Task: estimate the RPBE result for zincblende tantalum(IV) carbide.
Answer: DOS within ~0.2 eV of E_F 0.366 states/eV per atom, Fermi-surface average of v_F 6.828 10⁵ m/s, shear modulus (VRH average) 79.58 GPa, VRH-averaged elastic modulus E 212.6 GPa and total energy with respect to the NaCl-type structure 504.5 meV/atom
In the lab, TaC (Fm-3m) shows a shear modulus of 221 GPa and a Young's modulus of 560 GPa.

Q: What does DFT-PBEsol give for delta-tungsten mononitride (space group P6̄m2) (+1.5% biaxial strain in the (0001) plane)?
A: The DOS within ~0.2 eV of E_F is 0.493 states/eV per atom, the Fermi-surface average of v_F is 7.172 10⁵ m/s, the E(ε) − E(0) is 9.039 meV/atom and the ⟨σ_∥⟩ (tension positive) is 9.522 GPa.

Q: What does r2SCAN+rVV10 give for CoFePtNi (space group Pmmm)?
A: The DOS within ~0.2 eV of E_F is 0.497 states/eV per atom, the Fermi-surface average of v_F is 4.364 10⁵ m/s, the spin polarization around the Fermi energy is -38.82 % and the maximum atom-resolved spin moment is 3.183 μB.

Task: estimate the SCAN result for rocksalt zirconium(IV) carbide (space group Fm3̄m).
Answer: DOS within ~0.2 eV of E_F 0.131 states/eV per atom

Q: What does DFT (LDA) give for La₂FeAlO₆ (space group P4/mmm)?
A: The DOS within ~0.2 eV of E_F is 0.263 states/eV per atom and the spin polarization around the Fermi energy is -56.76 %.

Q: What does DFT-PBEsol give for SrAg2Si2 (space group I4/mmm) (+1% biaxial strain in the (001) plane)?
A: The DOS within ~0.2 eV of E_F is 0.304 states/eV per atom, the E(ε) − E(0) is 1.375 meV/atom and the ⟨σ_∥⟩ (tension positive) is 1.163 GPa.

Task: estimate the DFT (r2SCAN) result for Na₃Hg₂ (space group P4/mbm) (remark: doubtful).
Answer: DOS within ~0.2 eV of E_F 0.517 states/eV per atom

Q: What does revTPSS give for siderite (iron(II) carbonate) (space group R3̄c)?
A: The DOS within ~0.2 eV of E_F is 0.806 states/eV per atom, the spin polarization around the Fermi energy is -100 % and the maximum atom-resolved spin moment is 3.600 μB.
In the lab, it shows an ordered moment of 5 μB (calcite type, for Fe, neutron diffraction).